DFT results

| compound | symmetry | system | functional | remark | result |
|---|---|---|---|---|---|
| MgZnSe2 | P3m1 | - | TASK | - | calculated maximum bandgap in the neighbourhood of the Fermi energy 3.312 eV; calculated HOMO-LUMO energy gap ΔEHL 3.312 eV |
| Si4TaW | C2/m, #12 | - | DFT (PBE) | - | V/N 14.2 Å³/atom |
| TiSnSi2O8 | P3 | - | MACE-MPA-0 (machine-learned potential) | - | V/N 19.5 Å³/atom |
| Ag4Ge2Zr3 | P31m, #157 | neutral point defect V_Ag (9-fold site), 27-atom cell | WC | - | density of states N(E) averaged over approximately EF ± 0.4 eV 0.491 states/eV per atom |
| ReSTe | P63mc, #186 | - | PBE+D3(BJ) | - | a-axis length 3.228 Å; c-axis lattice parameter 13.08 Å; calculated density 9.731 g/cm³; mean NN distance 2.496 Å; average interlayer spacing 6.541 Å |
| NbZrN2 | P-6m2 | (11-20) surface, 7.6 Å film | r2SCAN meta-GGA | doubtful: it includes the strain energy of another functional's geometry | surface energy 2.54 J/m^2 |
| Ga2Zr | Cmmm, #65 | (010) surface, 6.5 Å film | vdW-DF-C09 | - | calculated energy gap 0.00 eV |
| As2Ba2Pb | Cmc21, #36 | (100) surface, 8.9 Å film | DFT (PBEsol) | - | E_vac − E_CBM 2.32 eV |